{"compound": "tetragonal VGeSb", "space_group": "#129", "method": "DFT (r2SCAN)", "3d-projected local density of states at the Fermi level per eV per vanadium atom": 0.68, "4s-projected local density of states at the Fermi level per eV per germanium atom": 0.003, "4p-projected local density of states at the Fermi level per eV per germanium atom": 0.027, "5s-projected local density of states at the Fermi level per eV per antimony atom": 0.001, "5p-projected local density of states at the Fermi level per eV per antimony atom": 0.046}
{"compound": "Cs4HBrCl2", "space_group": "P2/m", "method": "r2SCAN+rVV10", "energy separation ΔE to the next valence band [eV]": 2.03}
{"compound": "NaAuUTe3", "space_group": "Cmcm", "method": "r2SCAN+rVV10", "electron DOS effective mass [m₀]": 2.2, "N_c at 300 K [per cm³]": 8e+19, "CB1–CB2 separation within the CBM spin channel [eV]": 0.12, "hole mass [m₀]": 2.4, "valence-band density-of-states effective mass [m₀]": 5.4, "N_V (300 K) [per cm³]": 3.1e+20}
{"compound": "hexagonal SrYSi₄N₇", "space_group": "#186", "method": "r2SCAN shifted to the HSE06 gap", "n_⊥c (λ = 589 nm)": 2.15, "n (E ∥ c, λ = 589 nm)": 2.16}
{"compound": "Ca2FeNi3As4", "space_group": "P-4m2", "method": "DFT (r2SCAN)", "3d orbital population per Fe atom (occupied states)": 6.7, "occupied Fe 3d band centre relative to E_F [eV]": -2.99, "3d orbital population per Ni atom (occupied states)": 8.9, "occupied Ni 3d band centre relative to E_F [eV]": -2.02, "4s orbital population per As atom (occupied states)": 1.7, "occupied As 4s band centre relative to E_F [eV]": -11.70}
{"compound": "tetragonal Y-Pd-Ga-Sn compound Y₂Pd₃GaSn₄", "space_group": "#115", "method": "DFT (r2SCAN)", "DOS at the Fermi level (SOC included) [per eV per atom]": 0.23}
{"compound": "tetragonal Ag₄SbSe", "space_group": "#123", "method": "DFT (r2SCAN)", "real part of the dielectric function at 633 nm": 1.7, "optical dielectric constant (imaginary part, 633 nm)": 12}
{"compound": "monoclinic potassium silver thorium telluride (K₂Ag₂ThTe₄)", "space_group": "#12", "method": "r2SCAN+rVV10", "46 component of the elastic stiffness tensor in Voigt notation [GPa]": 1.8}
{"compound": "monoclinic lanthanum titanium vanadium oxide (La₂TiVO₆)", "space_group": "#14", "method": "r2SCAN+U", "11 component of the elastic stiffness tensor in Voigt notation [GPa]": 281, "12 component of the elastic stiffness tensor in Voigt notation [GPa]": 132, "13 component of the elastic stiffness tensor in Voigt notation [GPa]": 115, "22 component of the elastic stiffness tensor in Voigt notation [GPa]": 228, "23 component of the elastic stiffness tensor in Voigt notation [GPa]": 96.2, "33 component of the elastic stiffness tensor in Voigt notation [GPa]": 300}
{"compound": "Sr2Ir3PtAs4", "space_group": "P-4m2", "method": "DFT (r2SCAN)", "volume per atom [Å³ per atom]": 19}
{"compound": "YMgCuAg", "space_group": "F-43m", "method": "DFT (r2SCAN)", "enthalpy of formation [eV per atom]": -0.2}
{"compound": "monoclinic Sr-In-Al compound Sr₃In₂Al₂", "space_group": "#12", "method": "DFT (r2SCAN)", "V_zz at the In nucleus [×10²¹ V/m²]": -14.7, "electric field gradient asymmetry η at the indium nucleus": 0.75, "In quadrupolar coupling magnitude [MHz]": 275, "maximum indium nuclear quadrupole resonance (NQR) frequency [MHz]": 43.6, "V_zz at the Al nucleus [×10²¹ V/m²]": 1.79, "electric field gradient asymmetry η at the aluminum nucleus": 0.54}
{"compound": "monoclinic sodium manganese hafnium telluride (Na₂MnHf₂Te₆)", "space_group": "#12", "method": "r2SCAN+rVV10", "Hf–Te nearest-neighbor distance [Å]": 2.88, "Mn–Te nearest-neighbor distance [Å]": 2.92, "Na–Te nearest-neighbor distance [Å]": 3.16}
{"compound": "tetragonal Ba-Zn-Al compound Ba₂ZnAl₇", "space_group": "#115", "method": "DFT (r2SCAN)", "average net Bader charge per Ba atom [e]": 1.14, "average net Bader charge per Zn atom [e]": -0.66, "average net Bader charge per Al atom [e]": -0.23}
{"compound": "monoclinic lead zirconium sulfide (Pb₂Zr₃S₈)", "space_group": "#12", "method": "hybrid DFT (HSE06)", "calculated direct band gap [eV]": 2.02, "calculated band gap with SOC [eV]": 1.63, "calculated smallest direct gap including spin–orbit coupling (SOC) [eV]": 1.96}
{"compound": "monoclinic indium chromium bromide (InCrBr₆)", "space_group": "#5", "method": "r2SCAN+U+rVV10 shifted to the HSE06 gap", "n (λ = 589 nm, E nearly ⊥ ab)": 2.12, "n(589 nm) at 24° from the a axis": 2.19, "index of refraction at 24° to the b-axis for a wavelength of 589 nm": 2.19}
{"compound": "hexagonal Ti-Co-Zn compound Ti₃Co₂Zn₃", "space_group": "#189", "method": "DFT (r2SCAN)", "Co quadrupolar coupling magnitude [MHz]": 46.2, "maximum cobalt nuclear quadrupole resonance (NQR) frequency [MHz]": 9.91, "V_zz at the Zn nucleus [×10²¹ V/m²]": -4.97, "electric field gradient asymmetry η at the zinc nucleus": 0.83, "Zn quadrupolar coupling magnitude [MHz]": 14.7, "maximum zinc nuclear quadrupole resonance (NQR) frequency [MHz]": 3.99}
{"compound": "rhombohedral sodium chromium tin oxide (Na₃Cr₃SnO₈)", "space_group": "#166", "method": "r2SCAN+U shifted to the HSE06 gap", "energy at which direct absorption first reaches 1 per micrometre [eV]": 5.02, "calculated energy difference ΔE (absorption onset minus band gap) [eV]": 0.31, "energy at which direct absorption first reaches 10 per micrometre [eV]": 5.33, "α_dir(589 nm) [per μm]": 0.00, "ideal solar cell efficiency for a 0.5 μm thick absorber with direct absorption only [%]": 0.0}
{"compound": "cubic Co-Ni-Ir-Ga compound CoNiIrGa", "space_group": "#216", "method": "DFT (r2SCAN)", "absorption cross section per unit volume of a small sphere in water from 400 to 700 nm [μm²/μm³]": 17, "absorption cross section per unit volume of a small sphere in water from 700 to 1350 nm [μm²/μm³]": 4.2}
{"compound": "orthorhombic Sc₂ZrNiAg₂Al₃", "space_group": "#38", "method": "DFT (r2SCAN)", "resistivity–mean free path product along the worst axis [×10⁻¹⁶ Ω m²]": 26.1}
{"compound": "gamma TiAl", "method": "DFT (r2SCAN)", "mean interband ε″ (800–2500 nm)": 28}
{"compound": "rhombohedral sodium thallium calcium bromide (NaTlCa₂Br₆)", "space_group": "#146", "method": "r2SCAN+rVV10", "electron effective mass [m₀]": 0.87}
{"compound": "rhombohedral Sr-In compound Sr₅In₉", "space_group": "#166", "method": "DFT (r2SCAN)", "unscreened plasma energy of the conduction electrons [eV]": 3.28, "smallest principal value of unscreened ħω_p [eV]": 1.78, "energy of the lowest-lying plasmon [eV]": 10.80, "LSPR quality factor −ε′/ε″ (λ = 633 nm)": 0.25, "percentage of solar radiation absorbed by an opaque slab [%]": 37, "daylight transmittance of a 10 nm film [%]": 22}
{"compound": "monoclinic Ba-La-Bi compound BaLa₅Bi₆", "space_group": "#12", "method": "r2SCAN+rVV10", "bulk modulus B [GPa]": 48}